{"formula": "Cd2Zn2SSe3", "sg": "P3m1", "case": "Br substituting for Se (next to 4 Zn), 1 in 12", "xc": "PBEsol", "calculated widest band gap in the vicinity of the Fermi level [eV]": 0.623, "calculated gap between the highest occupied and lowest unoccupied levels [eV]": 0.000}
{"formula": "Ba₂Au₄AgZn₃", "sg": "C222", "xc": "SG4", "N(E) within ~0.4 eV of EF [states/eV per atom]": 0.411}
{"formula": "MgMnTeSe", "sg": "Pmm2", "xc": "PBEsol", "largest local spin magnetic moment μ_spin [μB]": 4.255, "MAE (positive for easy axis) [meV/atom]": 0.041, "magnetocrystalline anisotropy energy density (positive for an easy axis) [MJ/m³]": 0.234, "orbital contribution to the magnetic moment of the most magnetic element [μB]": 0.021, "energy of mixing ΔE_mix (reference states: MgMnTe₂ and MgMnSe₂, both in space group P4̄m2) [meV/atom]": 13.08}
{"formula": "Hf5Zr7Fe2Ni2", "sg": "C2", "xc": "SOGGA", "net magnetization [Bohr magnetons per atom]": 0.03}